Computed values

Q: What does AMSET without the carriers' screening of phonons (r²SCAN's bands fitted to HSE06's, with spin-orbit coupling) give for Mg4ZnSe5 (space group R3m)?
A: The POP share of the total electron scattering rate at 900 K (pure crystal) is 94 %, the AMSET peak σS² along the most favourable axis divided by σS² along the least favourable axis at equal n-type doping and 900 K is 7.9, the n-type PF_max at 900 K (AMSET, best axis) is 4.1 μW/(cm K²), the electrical conductivity at an electron concentration of 10¹⁹ cm⁻³ and 900 K (AMSET) is 46 S/cm and the electron mobility at n = 10¹⁹ cm⁻³ and 900 K (AMSET) is 29 cm²/Vs.

Q: What does HSEsol give for Ag₂TeO₃ (space group P2₁/c, no. 14)?
A: The total magnetic moment per atom is 0.0 μ_B/atom.

Q: What does r²SCAN+U give for Zn₂NiSeO₆ (space group C2/c, no. 15)?
A: The calculated smallest direct gap is 1.56 eV and the calculated band gap with SOC is 1.37 eV.

Task: estimate the r2SCAN meta-GGA result for Zr₂P₃S (space group P4mm, no. 99).
Answer: V/N 17 Å^3/atom

Task: estimate the linear response in PBEsol result for ZnAl (space group R3̄m, no. 166).
Answer: electron-phonon mass enhancement parameter λ 0.45

Task: estimate the HSE06 hybrid DFT result for BaIn4Te7 (space group Pmn21).
Answer: calculated smallest direct gap 1.59 eV

Task: estimate the AMSET (on r²SCAN's bands) result for AsS₂ (space group P2₁, no. 4).
Answer: photodiode electron mobility μn 40.1 cm²/Vs and mobility μp of holes in the photodiode material 26.3 cm²/Vs

Task: estimate the Meep, on r²SCAN result for TiTa₃N₄ (space group Pm3̄m, no. 221).
Answer: wire grid polarizer contrast ratio at 365 nm 9.8 dB and optical transmission through the wire-grid polarizer (WGP) at 365 nm 53 %

Task: estimate the Ziman's formula (on r²SCAN's electron-phonon coupling, with PBEsol's spin-orbit correction) result for Ta₅W₂ (space group I4/mmm, no. 139) (spin-orbit: if heavy).
Answer: phonon-limited TCR at 300 K (r2SCAN, including any SOC correction) 0.354 % per K

Task: estimate the r²SCAN+rVV10 result for TiTeS (space group P3m1, no. 156).
Answer: spin polarization P of the electric current (P < 0 for minority spin) 0.00 %, RMS Fermi velocity vF,rms 2.71 10⁵ m/s, smallest principal value of the plasma frequency tensor 0.54 eV, ρλ product 53.4 10⁻¹⁶ Ω m², ρλ along the best axis 38.4 10⁻¹⁶ Ω m² and ρ0λ along the worst transport axis 248.2 10⁻¹⁶ Ω m²

Q: What does HSE06 hybrid DFT give for ordered MgTe₀.₅S₀.₅ (space group I4̄2d, no. 122)?
A: The calculated VBM–CBM gap is 3.4 eV.

Q: What does r²SCAN+rVV10 give for the (201) surface of LuYO2(O2) (space group Cm)?
A: The specific surface energy is 1.3 J m⁻².

Task: estimate the r2SCAN meta-GGA result for the Li₂SiSe₃ (100) surface (space group Cmc2₁, no. 36).
Answer: VBM depth below vacuum 5.9 eV

Task: estimate the r2SCAN meta-GGA result for Sr₂InTaO₆ (space group P2₁/c, no. 14).
Answer: maximum directional lattice thermal conductivity at 300 K from the Boltzmann transport equation with r2SCAN 4.21 W/m·K

Q: What does vdW-DF3-opt2 give for HfTe2 (space group P-3m1)?
A: The theoretical density is 8.11 g cm⁻³, the energy relative to the most stable decomposition products is -89 meV/atom and the total DOS at the Fermi energy is 0.29 per eV per atom.

Task: estimate the r2SCAN meta-GGA result for SrGeTeO₆ (space group P312, no. 149).
Answer: bulk elastic modulus 112 GPa

Q: What does HSE06 hybrid DFT give for elpasolite-type K₂NaGaF₆?
A: The calculated smallest direct gap is 8.71 eV.

Task: estimate the r2SCAN meta-GGA result for Nb₂NiSi₂ (space group C2/m, no. 12).
Answer: E_form -0.7 eV/atom

Task: estimate the anisotropic Eliashberg theory in r²SCAN result for Ca3AgAl3Ge2 (space group P-62m).
Answer: superconducting transition temperature from anisotropic Eliashberg theory in r2SCAN, including any correction for spin-orbit coupling 0.0 K

Task: estimate the r²SCAN+rVV10 result for Au12HgSn6 (space group R-3).
Answer: theoretical density 13.21 g cm⁻³, energy relative to the most stable decomposition products 30 meV/atom, cohesive energy (E_coh) 3.60 eV/atom and total DOS at the Fermi energy 0.28 per eV per atom

Q: What does r²SCAN+rVV10 give for the CsCl-type ScAl (111) surface?
A: The specific surface energy is 1.7 J m⁻².

Q: What does r²SCAN+rVV10 give for CdP4 (space group P21/c)?
A: The theoretical density is 3.85 g cm⁻³, the energy relative to the most stable decomposition products is -30 meV/atom and the cohesive energy (E_coh) is 3.24 eV/atom.
When it is measured, the density is 3.9 g/cm³ (monoclinic).

Task: estimate the r2SCAN meta-GGA result for LuMn2 (space group Cmcm).
Answer: V/N 18 Å^3/atom

Q: What does r²SCAN+rVV10 give for Rb₂Sn₂S₃ (space group I2₁3, no. 199)?
A: The bulk elastic modulus is 15 GPa.

Task: estimate the HSE06 hybrid DFT result for SrVSe₃ (space group P2₁, no. 4).
Answer: calculated VBM–CBM gap 0.9 eV

Task: estimate the r2SCAN meta-GGA result for the Ag₄Zn₃Al₂ (212) surface (space group P1̄, no. 2).
Answer: specific surface energy 0.9 J m⁻²

Q: What does r2SCAN meta-GGA give for LaRuSi3 (space group I4mm)?
A: The phonon-limited resistivity at 300 K along the most conductive direction (r2SCAN) is 20.63 micro-ohm cm, the resistivity anisotropy ρ_max/ρ_min (r2SCAN) is 1.55, the phonon-limited resistivity at 77 K from the Ziman formula (r2SCAN) is 3.36 micro-ohm cm, the temperature coefficient of the phonon-limited resistivity at 300 K in r2SCAN is 0.382 % per K, the r2SCAN Drude scattering time τ at 300 K is 9.9 fs and the plasma energy ħω_p (r2SCAN) is 4.28 eV.

Q: What does r2SCAN meta-GGA give for the Pd₃Al₂ (001) surface (space group I4/mmm, no. 139)?
A: The work function φ is 4.8 eV.

Task: estimate the r2SCAN meta-GGA result for the Mo₂BC (111) surface (space group Cmcm, no. 63).
Answer: specific surface energy 1.9 J m⁻²

Q: What does r2SCAN meta-GGA give for Y5Ag2Bi (space group I4/mcm)?
A: The theoretical density is 6.57 g cm⁻³, the energy relative to the most stable decomposition products is 10 meV/atom, the cohesive energy (E_coh) is 4.02 eV/atom and the total DOS at the Fermi energy is 0.90 per eV per atom.

Task: estimate the r²SCAN+rVV10, with independent particles result for Ni6SbTe2 (space group I-4m2).
Answer: k_film(365 nm) 1.78 and n (film, λ = 365 nm) 1.99

Task: estimate the r²SCAN+U result for NaFeSnO4 (space group Pmc21).
Answer: E_form -1.9 eV/atom